DFT results

Formula, Space group, System, Method, Remark, Result
Hf, P63/mmc, Os on Hf's site, optB86b-vdW on r2SCAN geometries, not checked against measurements, Os defect formation energy (reference: elemental bulk Os) 0.25 eV
orthorhombic IrSi, Pnma, "bound Ar–vacancy pair, with the vacancy on the Ir site,, V_Ir-trapped Ar, 1 Ir/5 Si coordination, host Si relaxed away from lattice sites, V_Ir formation counted, referenced to Ar(g) and pure Ir", RPBE on rescaled r2SCAN geometries, not checked against measurements, energy of solution ΔE_sol (ZPE not included) 7.71 eV; ΔE_sol (with r2SCAN ZPE correction) 7.76 eV